Simulation summary

We ran rev-vdW-DF2 on Co in place of one Ru atom 2.3 Å below the Ru(10-11) surface (remark: a lower magnetic state may have been missed) and found that its h_Co above the clean-surface top atomic plane is -2.29 Å, its Co displacement from the ideal lattice site is 0.02 Å, its shortest d(Co–Ru) is 2.49 Å, its net Bader charge of Co is 0.11 e and its greatest distance moved by a host atom is 0.07 Å.